{"formula": "Si2Cl6(ads) on CoSi2(111) (Si-term., 3.6 CO/nm² preadsorbed)", "case": "slab area 1.12 × 10⁻¹⁴ cm² per cell", "xc": "rev-vdW-DF2", "longest Cl–Si bond in the adsorbed species [Å]": 2.06, "Si–Si bond distance in the adsorbate [Å]": 2.34}